First-principles data

monoclinic Ba4Se2BrCl3 (Cm) (on the lattice of Sr4Se2BrCl3) was studied in GW (G0W0 from r²SCAN), where its calculated band-gap energy equals 4.57 eV.
Within HSE06, brookite (TiO2) (+6.75% shear strain between [100] and [001]) is found to have an average distance from each atom to its closest neighbor of 1.869 Å, a minimum distance from Ti to its nearest neighbors of 1.829 Å and a maximum distance from Ti to its first-shell neighbors of 2.106 Å.
Within PBEsol+DMFT, alpha-MoCl3 (C2/m) is found to have a largest lasting magnetic moment of any d shell in the paramagnetic regime of 2.019 μB and a largest instantaneous d-electron local moment of 2.411 μB.
Within MS-PBEl, cubic ZrRu2Sn (Fm-3m) (+1% biaxial strain in the (001) plane, other dimensions held) is found to have an energy difference ΔE with respect to the unstrained lattice of 4.519 meV atom⁻¹ and an average in-plane stress (tensile positive) of 4.662 GPa.